Simulation summary

SrCaSc4O8 [F-43m]; HSE (remark: doubtful: it includes the strain energy of another functional's geometry); ΔE_mix vs. Fd-3m CaSc2O4 and Fd-3m SrSc2O4: 3.366 meV atom⁻¹